RPBE//rev-vdW-DF2 gives BH2(ads) on Cl-precovered Mo(110) with an Cl areal density of 8.9 × 10^14 cm⁻² (slab cell with a surface area of 1.12 nm²) (remark: the same calculation in rev-vdW-DF2 missed its lab check on clean surfaces; the layer rearranges into a higher form than its reference, and a lower one may exist) a formation energy referenced to gas-phase BH3 and H2 of -0.46 eV and a ΔE_ads relative to the clean surface (positive = weaker adsorption) of 1.59 eV. LAK on r2SCAN geometries gives a Zn atom (bonded to 4 O at 1.89 to 2.21 Å) in low-density amorphous InGaZnO4 (4.75 g/cm³) (defect-free, melt-quenched sample 1) (remark: such values missed their lab check; a learned potential made the glass; the sign means little, as η is near 1) a ⁶⁷Zn quadrupolar coupling constant C_Q of 28.0 MHz. r2SCAN+rVV10 with HSE06 band edges predicts that interstitial Ru in zinc-blende InSb (F-43m) (in the growth that favours it most, with chemical potentials relative to the elements of -0.41 eV for Ru) (remark: an unsure finite-size correction; a lower state may be missing; the guest may have taken a host atom's site; not checked against measurements) has an E_f(q = +1, EF = E_VBM) of 2.69 eV and a formation energy for EF in the middle of the band gap of 2.87 eV. optB88-vdW//r2SCAN+rVV10 gives the reaction O-H* + Hf(NMe2)4 → O-Hf(NMe2)3* + HNMe2 (Hf(NMe2)4 = tetrakis(dimethylamido)hafnium) at a full inhibitor layer of trimethoxy(propyl)silane (bound by Si(nPr)(OMe)3 + H* → SiC5H13O2* + CH4O; 2.8 per nm²) on amorphous SiO2 with 4.1 OH per nm² (1.45 nm² cell) (remark: not checked against measurements; one patch of a glass that a learned potential made; the slab has a lower form) a ΔEr for non-interacting reactants going to non-interacting products of 0.38 eV. optB88-vdW//r2SCAN+rVV10 predicts that the reaction Ru(tmm)(CO)3 → Ru(tmm)(CO)2* + CO* (Ru(tmm)(CO)3 = tricarbonyl(trimethylenemethane)ruthenium) at a full inhibitor layer of (dimethylamino)trimethylsilane (bound by SiMe3(NMe2) → SiC5H14N* + ½ H2; 1.8 per nm²) on bare Pt(111) (1.67 nm² cell) (remark: not checked against measurements; the inhibitors move aside, over an unknown barrier) has a reaction energy to the adsorbed products, relative to the separated reactants of -1.62 eV. HISS predicts that a vacant Si site near the boundary between Si4O5N2 and a Si(001) substrate (depth 5.0 Å in Si (interface 2), site coordinated by 4 Si) (remark: one site in one model; the defect moves or rebonds away from this site; a nearby site is lower; a lower state of another sort isn't counted; the same calculation in HSE06 missed its lab check) has a 0/-1 trap level above the silicon valence band edge of 0.68 eV. B3LYP-D4/C-PCM with no outer waters predicts that aqueous [Cu(OH)2(H2O)3] (square pyramidal, doublet) has an O–H bond length of the H with the most positive partial charge of 0.971 Å, a zero-point energy of 254.4 kJ mol⁻¹ and a CN of Cu of 5. HSE06 (partly with r2SCAN force constants) + T-matrix and Boltzmann transport predicts that a substitutional hydrogen impurity at the oxygen site in wurtzite OZn (#186) (direction-averaged, q = +1, n_def = 1e20 cm⁻³, carrier-phonon scattering not included) (remark: the same calculation in r2SCAN missed its lab check on dopants that give free carriers; the defect's scattering is probably a little low; rough, as an atom is too loosely held to be harmonic) has a phonon thermal conductivity at 300 K with defect-induced force-constant changes but no mass difference of 28.8 W/(m·K). optB88-vdW//rev-vdW-DF2 predicts that the reaction Al(acac)(CH3)2* → Al(acac)(CH3)* + CH3* on Rh(211) (acac: acetylacetonate) (remark: this method puts whole depositions too far uphill) has a ΔE of reaction with adsorbates at infinite separation of -1.13 eV. HSE06 on r2SCAN geometries gives heavily As-doped 4H-SiC (P6_3mc) with 2.78% substitution on the C sublattice (1.3×10²¹ cm⁻³) (periodically repeated neutral dopants, h site coordinated by 4 Si, r2SCAN lattice constants of the pristine host, site symmetry 3m, no SOC) (remark: not checked against measurements; another form is close in energy, and other methods may prefer it) an energy shift upon doping of the lowest component of the split valence band maximum of -0.437 eV, a spectral weight carried by the lowest component of the split valence band maximum of 14 %, a doping-induced shift of the second-lowest sublevel of the split valence band edge of 0.114 eV and a spectral weight of the second-lowest sublevel of the split valence band edge of 82 %. r²SCAN gives the jump of one solute Ta atom into a neighboring Nb vacancy in Nb (Im-3m) (2.86 Å jump with fractional vector 0.5, 0.5, 0.5) (remark: not checked against measurements) an activation barrier for the jump of 0.82 eV. r²SCAN predicts that a Zn atom (bonded to 4 O; to 5 O without the defect; 3.81 Å from the defect) at an O vacancy holding one H (charge +1; as H on metal; the missing O was bonded to 1 In and 3 Zn; nearest metals Zn at 1.7 Å, In at 2.2 Å, Zn at 2.4 Å, Zn at 2.5 Å and In at 3.3 Å) in amorphous oxide of In and Zn in the atomic ratio 1:1 (remark: such values missed their lab check; a learned potential made the glass) has a ⁶⁷Zn quadrupolar coupling constant C_Q of 19.6 MHz and a quadrupole asymmetry parameter η of 0.71.